threefold-coordinated Ga atom with one dangling bond and three N neighbours, near the interface between Al$_2$O$_3$ and Al$_{0.25}$Ga$_{0.75}$N(0001), 0.9 Å into the Al0.25Ga0.75N from interface 1, the Ga face, (0001), of Al0.25Ga0.75N against Al2O3, total charge 0, reaction: Ga• + HCl → Ga-Cl + H; LC-ωPBE + transition-state theory with a kT/h prefactor (remark: one path at one site in one model; not checked against measurements); zero-point-corrected log10 of the reverse reaction rate in s⁻¹ at 125 °C 3.7; zero-point-corrected log10 of the reverse reaction rate in s⁻¹ at 400 °C 7.7